According to r²SCAN, CaMgAlSiP [P3m1] has a formation energy of -0.73 eV per atom.
According to PBEsol, ZrNb3N3 [Pm-3m] has a formation energy of -1.33 eV per atom.
According to r²SCAN, Co3Si2P4 [P21/c] has a formation energy of -0.39 eV per atom.
At the r²SCAN level, Ac3C4 [Cmmm] shows a formation energy of 0.00 eV per atom.
According to r2SCAN+rVV10, Ca2BiMnSe4 [P4/mmm] has a formation energy of -1.34 eV per atom.
According to r²SCAN, Gd2Po4O11 [C2/c] has a formation energy of -1.86 eV per atom.
At the HSE06 level, ordered Ge0.5Si0.5Se2 [I-4] shows a formation energy of -0.41 eV per atom.
At the r²SCAN level, Cu6AgAu6 [I4/mmm] shows a formation energy of -0.05 eV per atom.
According to HSE06, Sr4PtAs2 [I-42d] has a formation energy of -1.11 eV per atom.
At the r2SCAN+rVV10 level, YRe4Si2 [Cmmm] shows a formation energy of -0.47 eV per atom.
According to r2SCAN+rVV10, La2BiTe [R-3m] has a formation energy of -1.59 eV per atom.
At the r²SCAN level, CsBaVO4 [Pnma] shows a formation energy of -2.86 eV per atom.